Calculated properties

In4Al2As5Sb (Cm) (+1% biaxial strain in the (100) plane) was studied in r2SCAN, where its energy relative to the unstrained cell equals 2.077 meV/atom and its mean in-plane stress, positive in tension equals 1.206 GPa.
AgNi (P4/mmm) (-1.2% uniaxial strain along [001]) was studied in EAM (force field), where its energy relative to the unstrained cell equals 0.302 meV/atom and its uniaxial stress, positive in tension equals -0.540 GPa.
LaBiAl2O6 (R32) (+1% biaxial strain in the (0001) plane) was studied in r2SCAN+D3(BJ)-ATM, where its energy relative to the unstrained cell equals 3.068 meV/atom and its mean in-plane stress, positive in tension equals 4.500 GPa.
LiSbO₂ (Pmma) (+2% biaxial strain in the (001) plane) was studied in PBE (remark: doubtful), where its energy relative to the unstrained cell equals 5.712 meV/atom.
Within SevenNet-0 (machine-learned potential), Y3TlZnP4 (P-43m) (-1.6% uniaxial strain along [111]) is found to have an energy relative to the unstrained cell of 0.262 meV/atom and a uniaxial stress, positive in tension of -0.155 GPa.
ordered GaTe₀.₇₅Se₀.₂₅ (P3m1) (+2.25% biaxial strain in the (0001) plane, other dimensions held) was studied in PBE+D3(BJ), where its energy relative to the unstrained cell equals 7.543 meV/atom and its mean in-plane stress, positive in tension equals 1.921 GPa.
aluminum thiophosphate (I222) (+2.4% biaxial strain in the (001) plane) was studied in r2SCAN+D3(BJ), where its energy relative to the unstrained cell equals 5.210 meV/atom and its mean in-plane stress, positive in tension equals 1.470 GPa.
Al4P2AsSb (Pmm2) (+1% uniaxial strain along [010]) was studied in r2SCAN, where its energy relative to the unstrained cell equals 0.812 meV/atom and its uniaxial stress, positive in tension equals 1.149 GPa.
Within SevenNet-l3i5 (machine-learned potential), alumina (R3m) (+0.75% biaxial strain in the (0001) plane) is found to have an energy relative to the unstrained cell of 1.725 meV/atom and a mean in-plane stress, positive in tension of 3.898 GPa.
WNbCo6 (P4/mmm) (+2.4% biaxial strain in the (001) plane) was studied in PET-MAD-S 1.6 (machine-learned potential), where its energy relative to the unstrained cell equals 16.25 meV/atom and its mean in-plane stress, positive in tension equals 9.139 GPa.
3R-MoSSe (R3m) (+2% uniaxial strain along [11-20], other dimensions held) was studied in MACE-MPA-0+D3(BJ) (machine-learned potential), where its energy relative to the unstrained cell equals 5.422 meV/atom and its uniaxial stress, positive in tension equals 4.517 GPa.
CaF2-type cobalt disilicide (+2.4% biaxial strain in the (001) plane) was studied in GFN1-xTB (tight binding), where its energy relative to the unstrained cell equals 8.103 meV/atom and its mean in-plane stress, positive in tension equals 3.946 GPa.
Within SevenNet-l3i5 (machine-learned potential), magnesium silicon nitride (P3m1) (+0.5% biaxial strain in the (0001) plane) is found to have an energy relative to the unstrained cell of 0.686 meV/atom and a mean in-plane stress, positive in tension of 1.939 GPa.
Mo2S3Te (Imm2) (+0.75% biaxial strain in the (010) plane) was studied in PBE+D3(BJ), where its energy relative to the unstrained cell equals 1.379 meV/atom and its mean in-plane stress, positive in tension equals 1.703 GPa.
Within r2SCAN, zinc blende mercury selenide (-0.75% biaxial strain in the (001) plane) is found to have an energy relative to the unstrained cell of 0.341 meV/atom and a mean in-plane stress, positive in tension of -0.261 GPa.
barium copper gallium phosphide (BaCuGaP₂) (I4̄m2) (-0.5% uniaxial strain along [100]) was studied in SevenNet-0 (machine-learned potential), where its energy relative to the unstrained cell equals 0.120 meV/atom and its uniaxial stress, positive in tension equals -0.375 GPa.
Within PET-MAD-S 1.6+D3(BJ) (machine-learned potential), beta-Cu2HgI4 (I-42m) (+2.4% uniaxial strain along [110]) is found to have an energy relative to the unstrained cell of 1.958 meV/atom and a uniaxial stress, positive in tension of 0.792 GPa.
Within PET-OMat-S (machine-learned potential), indium antimonide (+2% biaxial strain in the (111) plane) is found to have an energy relative to the unstrained cell of 6.273 meV/atom and a mean in-plane stress, positive in tension of 1.368 GPa.
magnesium zinc oxide (Mg₂ZnO₃) (P3̄m1) (+1.2% biaxial strain in the (0001) plane) was studied in r2SCAN, where its energy relative to the unstrained cell equals 3.317 meV/atom and its mean in-plane stress, positive in tension equals 4.563 GPa.
ordered Hf₀.₂₅Ti₀.₇₅N (C2/m) (-1.2% biaxial strain in the (100) plane) was studied in GFN1-xTB (tight binding), where its energy relative to the unstrained cell equals 2.741 meV/atom and its mean in-plane stress, positive in tension equals -4.753 GPa.
rubidium lanthanum gold oxide (RbLaAu₄O₈) (I4̄) (-2.4% biaxial strain in the (001) plane) was studied in PBEsol, where its energy relative to the unstrained cell equals 8.113 meV/atom and its mean in-plane stress, positive in tension equals -3.590 GPa.
tungsten molybdenum sulfide (WMo₂S₆) (Cm) (-0.75% uniaxial strain along [010]) was studied in MACE-MPA-0+D3(BJ) (machine-learned potential), where its energy relative to the unstrained cell equals 0.887 meV/atom and its uniaxial stress, positive in tension equals -2.154 GPa.
Within rigid-ion Morse (force field), magnesium oxide (-2.4% biaxial strain in the (001) plane, other dimensions held) is found to have an energy relative to the unstrained cell of 15.20 meV/atom and a mean in-plane stress, positive in tension of -11.48 GPa.
Within PBEsol, InNbO2Te2 (P21) (+2% uniaxial strain along [001], other dimensions held) is found to have an energy relative to the unstrained cell of 1.587 meV/atom and a uniaxial stress, positive in tension of 1.358 GPa.